DFT results

AgGaGeSe4 [I-4] | r²SCAN+rVV10 | G 19.5 GPa | elastic modulus 50.2 GPa | Poisson's coefficient ν 0.29 | density 5.41 g/cm³ | bulk modulus 39.1 GPa | A^U 1.2; vs experiment: AgGaGeSe4 (tetragonal, I-42d): density 5.389 g/cm³ (calculated from X-ray cell)
rock-salt SnP [Fm-3m] | r²SCAN | G 49.5 GPa | elastic modulus 124 GPa | Poisson's coefficient ν 0.25 | density 5.81 g/cm³ | bulk modulus 82.1 GPa | A^U 0.37; vs experiment: density 5.86 g/cm³ (NaCl type, high-pressure phase quenched to ambient, powder X-ray diffraction)
(H3O)Ag(HSO4)2 [P21/c] | r²SCAN+rVV10 | G 12.8 GPa | elastic modulus 34.1 GPa | Poisson's coefficient ν 0.33 | density 3.09 g/cm³ | bulk modulus 31.0 GPa | A^U 0.50
YVO3 [C2/c] | r²SCAN+U | G 70.2 GPa | elastic modulus 187 GPa | Poisson's coefficient ν 0.33 | density 5.46 g/cm³ | bulk modulus 180 GPa | A^U 0.36
Y3Al4 [Immm] | r²SCAN | G 51.9 GPa | elastic modulus 124 GPa | Poisson's coefficient ν 0.20 | density 3.85 g/cm³ | bulk modulus 65.6 GPa | A^U 1.1
Ag2CuSnSe4 [I-4] | r²SCAN+rVV10 | G 12.0 GPa | elastic modulus 33.7 GPa | Poisson's coefficient ν 0.41 | density 5.92 g/cm³ | bulk modulus 59.8 GPa | A^U 1.3
Y2Ru3RhSi4 [P-4m2] | r²SCAN | G 92.9 GPa | elastic modulus 234 GPa | Poisson's coefficient ν 0.26 | density 7.02 g/cm³ | bulk modulus 160 GPa | A^U 0.18
Cu3In [P63/mmc] | r²SCAN | G 37.2 GPa | elastic modulus 102 GPa | Poisson's coefficient ν 0.36 | density 9.16 g/cm³ | bulk modulus 123 GPa | A^U 0.78
TiSn(BO3)2 [R-3] | r²SCAN | G 54.3 GPa | elastic modulus 142 GPa | Poisson's coefficient ν 0.30 | density 4.24 g/cm³ | bulk modulus 110 GPa | A^U 2.2
BaCrF7 [P21/c] | r²SCAN+U | G 13.5 GPa | elastic modulus 36.0 GPa | Poisson's coefficient ν 0.33 | density 4.19 g/cm³ | bulk modulus 34.9 GPa | A^U 0.30
10H-ZnS | r²SCAN | G 35.8 GPa | elastic modulus 93.1 GPa | Poisson's coefficient ν 0.30 | density 4.13 g/cm³ | bulk modulus 78.4 GPa | A^U 0.17; vs experiment: ZnS (F-43m): Young's modulus 73.8 GPa (multispectral grade, hot isostatically pressed); ZnS (phase not stated): Poisson's ratio 0.29 (CVD), density 4.04 g/cm³; ZnS (sphalerite, F-43m): bulk modulus 76.5 GPa; ZnS (β, F-43m): shear modulus 31.2 GPa
MgPdZn2Ga [Cmcm] | r²SCAN | G 35.0 GPa | elastic modulus 93.8 GPa | Poisson's coefficient ν 0.34 | density 6.87 g/cm³ | bulk modulus 95.6 GPa | A^U 3.1